{"compound": "Hf3 In1 Sc5", "space_group": "Imm2, No. 44", "method": "rev-vdW-DF2", "electronic DOS in a window of about ±0.4 eV centered on the Fermi energy [states/eV per atom]": 1.416}
{"compound": "Ti6HfNb2In3", "space_group": "Cmmm", "system": "-2.4% biaxial strain in the (001) plane", "method": "DFT-HSE06", "electronic DOS in a window of about ±0.4 eV centered on the Fermi energy [states/eV per atom]": 0.741, "strain energy per atom [meV/atom]": 10.97, "mean biaxial stress (tension positive) [GPa]": -3.825}
{"compound": "Co1 Nb1", "space_group": "Pmma, No. 51", "method": "HISS", "electronic DOS in a window of about ±0.4 eV centered on the Fermi energy [states/eV per atom]": 0.624, "maximum zone-centre phonon frequency ω_max of the modelled cell [1/cm]": 237.1}
{"compound": "ordered Hf0.25Zr0.75VSn", "space_group": "Amm2, No. 38", "method": "DFT-r2SCAN", "electronic DOS in a window of about ±0.4 eV centered on the Fermi energy [states/eV per atom]": 0.650, "maximum zone-centre phonon frequency ω_max of the modelled cell [1/cm]": 277.2}
{"compound": "Sc6In2GaS3", "space_group": "C2/m", "method": "DFT-PBEsol", "electronic DOS in a window of about ±0.4 eV centered on the Fermi energy [states/eV per atom]": 0.488, "VRH shear modulus G [GPa]": 46.95, "modulus of elasticity (Hill average) [GPa]": 118.7, "maximum zone-centre phonon frequency ω_max of the modelled cell [1/cm]": 375.3, "excess enthalpy over a mechanical mixture of R-3m Sc2InS and R-3m Sc2GaS [meV/atom]": 14.95, "Poisson's ratio (Voigt–Reuss–Hill average)": 0.265}
{"compound": "Al3 Mo1 Sc2", "space_group": "R-3m, No. 166", "method": "DFT-PBEsol", "electronic DOS in a window of about ±0.4 eV centered on the Fermi energy [states/eV per atom]": 0.745, "VRH shear modulus G [GPa]": 68.97, "modulus of elasticity (Hill average) [GPa]": 171.5, "elastic stiffness coefficient c11 [GPa]": 187.9, "elastic stiffness coefficient c12 [GPa]": 60.69, "elastic stiffness coefficient c13 [GPa]": 70.73}
{"compound": "ordered PtSe1.5S0.5", "space_group": "P2/m, No. 10", "method": "optB88-vdW", "electronic DOS in a window of about ±0.4 eV centered on the Fermi energy [states/eV per atom]": 0.209}
{"compound": "1T-niobium disulphide", "method": "HSEsol", "electronic DOS in a window of about ±0.4 eV centered on the Fermi energy [states/eV per atom]": 0.437}
{"compound": "ordered Sr0.5Ca0.5Ge", "space_group": "Amm2, No. 38", "method": "DFT-HSE06", "electronic DOS in a window of about ±0.4 eV centered on the Fermi energy [states/eV per atom]": 0.303, "maximum zone-centre phonon frequency ω_max of the modelled cell [1/cm]": 209.1, "excess enthalpy over a mechanical mixture of Cmcm SrGe and Cmcm CaGe [meV/atom]": 11.34}
{"compound": "Mo3SnS7Te", "space_group": "P3m1", "method": "r2SCAN+rVV10", "electronic DOS in a window of about ±0.4 eV centered on the Fermi energy [states/eV per atom]": 0.081}
{"compound": "Ag1 Pd1 Sc2", "space_group": "Immm, No. 71", "method": "OFR2", "electronic DOS in a window of about ±0.4 eV centered on the Fermi energy [states/eV per atom]": 0.771}
{"compound": "Ga1 Mn2 Ta1", "space_group": "P4/mmm, No. 123", "method": "r2SCAN+rVV10", "electronic DOS in a window of about ±0.4 eV centered on the Fermi energy [states/eV per atom]": 0.579, "spin polarisation of the electronic states near the Fermi level [%]": -18.17, "largest local spin magnetic moment μ_spin [μB]": 2.030}
{"compound": "LaNi2Si2", "space_group": "I4/mmm", "method": "DFT-r2SCAN", "electronic DOS in a window of about ±0.4 eV centered on the Fermi energy [states/eV per atom]": 0.763, "maximum zone-centre phonon frequency ω_max of the modelled cell [1/cm]": 336.2}
{"compound": "Ag2 Pt1 Y3", "space_group": "P4/mmm, No. 123", "method": "r2SCAN+SOC", "electronic DOS in a window of about ±0.4 eV centered on the Fermi energy [states/eV per atom]": 0.645}
{"compound": "MgSn2BiAs", "space_group": "Cmc21", "method": "DFT-PBEsol", "electronic DOS in a window of about ±0.4 eV centered on the Fermi energy [states/eV per atom]": 0.354}
{"compound": "B2 iron monosilicide", "method": "HSE12", "electronic DOS in a window of about ±0.4 eV centered on the Fermi energy [states/eV per atom]": 0.045}